Task: estimate the PBE+D3(BJ) result for α-tin monoxide (under biaxial strain of +2.4% in the (001) plane).
Answer: calculated minimum direct energy gap 1.871 eV
As measured, unstrained SnO (P4/nmm) has a smallest direct gap of 2.27 eV.

Task: estimate the DFT-PBEsol result for WZ aluminum arsenide.
Answer: orientationally averaged effective hole mass (harmonic average) 0.284 m0, Hill shear modulus 38.00 GPa, E_Hill 97.02 GPa, elastic tensor component C11 128.4 GPa and elastic tensor component C12 50.69 GPa
When AlAs (F-43m) is measured, the shear modulus is 42.4 GPa and the Young's modulus is 116 GPa.

Q: What does GW (G0W0@LDA) give for rutile titanium dioxide (+3% axial strain along [001] at fixed cross-section)?
A: The calculated bandgap is 3.04 eV.
Experiment gives unstrained TiO2 (rutile, P42/mnm) a band gap of 3.0 eV (bulk).

Q: What does DFT-PBE give for PdIn (P3m1, trigonal)?
A: The calculated bandgap is 0.00 eV.
In experiments on PdIn (B2, Pm-3m), the band gap is 0 eV (a metal, no gap).

Q: What does PBE+D3(BJ) give for HfO2 (P-3m1)?
A: The formation energy per atom is -3.36 eV/atom.
When HfO2 (phase not stated) is measured, the formation enthalpy is -1140 kJ/mol, or -3.94 eV/atom (298 K).

Q: What does DFT-PBEsol give for LiMnSeTe (Cm, monoclinic) (+1.5% strain applied along the [100] axis) (remark: doubtful)?
A: The energy relative to the unstrained structure is 0.631 meV/atom.

Task: estimate the PW91 result for L10 MnPd (P4/mmm, tetragonal) (remark: doubtful: it includes the strain energy of another functional's geometry).
Answer: formation energy per atom -0.23 eV/atom

Task: estimate the DFT-r2SCAN result for fluorite-type titanium hydride (remark: without LO-TO splitting).
Answer: maximum zone-center phonon frequency (no LO-TO splitting) 1322 1/cm

Q: What does rigid-ion Morse (force field) give for Sn3SiO8 (P2, monoclinic) (+1% strain applied along the [100] axis)?
A: The energy relative to the unstrained structure is 0.813 meV/atom and the applied uniaxial stress (σ > 0 for tension) is 2.390 GPa.

Q: What does PET-OMat-S (machine-learned potential) give for Ti2V2GeSi (P4mm, tetragonal)?
A: The formation energy per atom is -0.62 eV/atom.

Q: What does DFT-PBEsol give for In4GaAl2P7 (R3m, rhombohedral) (-1% strain applied along the [0001] axis)?
A: The orientationally averaged effective hole mass (harmonic average) is 0.223 m0, the energy relative to the unstrained structure is 0.921 meV/atom and the applied uniaxial stress (σ > 0 for tension) is -1.241 GPa.

Task: estimate the DFT-PBE result for β-Sn (I41/amd) (-1% biaxial strain in the (001) plane) (remark: doubtful).
Answer: energy relative to the unstrained structure 1.801 meV/atom

Task: estimate the DFT-PBE result for LN-type zinc metatitanate (+1.5% axial strain along [1-100] at fixed cross-section).
Answer: nearest-neighbor distance averaged over all atoms 1.905 Å, minimum distance from Ti to its nearest neighbors 1.865 Å and maximum first-shell Ti–neighbour separation r_max 1.878 Å

Q: What does GFN1-xTB (tight binding) give for Ge9C (R3m, rhombohedral)?
A: The DOS near EF (about ±0.2 eV) is 0.117 states/eV per atom, the elastic tensor component C11 is 90.74 GPa, the elastic tensor component C12 is 113.1 GPa, the elastic tensor component C13 is 56.91 GPa, the elastic tensor component C33 is 146.3 GPa and the elastic tensor component C44 is 23.41 GPa.

Task: estimate the DFT-PBEsol result for HfZrN2 (P-6m2, hexagonal) (under biaxial strain of -2.4% in the (0001) plane).
Answer: out-of-plane strain normal to (0001) 1.343 %

Q: What does HSEsol give for rock salt barium telluride (Fm-3m, cubic)?
A: The calculated bandgap is 2.24 eV.

Q: What does DFT-PBE give for Co3RhAl4 (Im-3m, cubic)?
A: The unit-cell edge length a is 5.793 Å, the mass density is 6.622 g/cm^3, the nearest-neighbor distance averaged over all atoms is 2.508 Å, the minimum distance from Al to its nearest neighbors is 2.508 Å and the maximum first-shell Al–neighbour separation r_max is 2.508 Å.

Task: estimate the DFT-PBEsol result for GeSi3O8 (C2, monoclinic) (-3% strain applied along the [001] axis).
Answer: energy relative to the unstrained structure 2.282 meV/atom and applied uniaxial stress (σ > 0 for tension) -1.209 GPa

Q: What does PBE+D3 give for GaBP2 (R3m, rhombohedral)?
A: The transverse elastic wave velocity in the polycrystal is 4.674 km/s and the θD from elastic constants is 610.7 K.

Task: estimate the DFT-r2SCAN result for MgZn2Te3 (Cm, monoclinic) (+2% strain applied along the [100] axis).
Answer: maximum first-shell Mg–neighbour separation r_max 2.809 Å and strain averaged over the two transverse directions -0.610 %

Q: What does GW (G0W0@PBE) give for Ti2Pd2AlP (R3m, rhombohedral)?
A: The calculated bandgap is 0.78 eV.

Q: What does DFT-PBEsol give for Cs3AgO (P63/mmc, hexagonal)?
A: The unit-cell edge length a is 7.933 Å, the cell parameter along the c axis is 7.073 Å, the mass density is 4.502 g/cm^3, the nearest-neighbor distance averaged over all atoms is 3.025 Å, the minimum distance from Cs to its nearest neighbors is 2.789 Å and the maximum first-shell Cs–neighbour separation r_max is 2.789 Å.

Task: estimate the MS2 result for a nanosheet of NbSnSe2Te2 (+4.8% equibiaxial in-plane strain) (remark: doubtful).
Answer: workfunction 5.20 eV

Task: estimate the PBE+U result for CsK2VF7 (P4/mbm, tetragonal).
Answer: formation energy per atom -3.13 eV/atom

Task: estimate the GFN1-xTB (tight binding) result for NaAg4Br5 (C2/m, monoclinic) (under biaxial strain of +1.6% in the (001) plane).
Answer: energy relative to the unstrained structure 1.752 meV/atom and direction-averaged in-plane stress σip (positive for tension) 0.703 GPa

Task: estimate the DFT-PBEsol result for AgAuCuBi (P3m1).
Answer: volume 19.2 Å³/atom

Task: estimate the WC result for Rb2MnTe2 (Ibam, orthorhombic) (at a pressure of 8 GPa).
Answer: calculated bandgap 0.20 eV

Task: estimate the rVV10 result for Ga2NBr (P-6m2, hexagonal).
Answer: volume 21.8 Å³/atom

Q: What does revPBE give for ZrVN2 (P4/mmm, tetragonal)?
A: The net magnetic moment μ is 0.30 Bohr magnetons per atom.

Task: estimate the DFT (LDA) result for rhombohedral tin telluride.
Answer: elastic tensor component C44 54.07 GPa, VRH Poisson's ratio 0.233, polycrystalline longitudinal elastic wave velocity vl 3.735 km/s, transverse elastic wave velocity in the polycrystal 2.205 km/s and θD from elastic constants 233.3 K
When SnTe (Fm-3m) is measured, the Poisson's ratio is 0.3 (ultrasonic pulse echo), the longitudinal speed of sound is 3.23 km/s (298 K) and the transverse speed of sound is 1750 m/s, or 1.75 km/s (ultrasonic pulse echo). When SnTe (cubic, Fm-3m) is measured, the Debye temperature is 140 K.

Q: What does PET-OMat-S (machine-learned potential) give for CaTiAsBr (Pmm2, orthorhombic) (remark: without LO-TO splitting)?
A: The maximum zone-center phonon frequency (no LO-TO splitting) is 293 1/cm.

Task: estimate the DFT-PBEsol result for Li4CoZnIn2 (R3m, rhombohedral) (under biaxial strain of -0.8% in the (10-10) plane).
Answer: cell parameter along the c axis 21.57 Å, mass density 5.273 g/cm^3, nearest-neighbor distance averaged over all atoms 2.623 Å, minimum distance from In to its nearest neighbors 2.583 Å, maximum first-shell In–neighbour separation r_max 3.219 Å and out-of-plane strain normal to (10-10) 0.484 %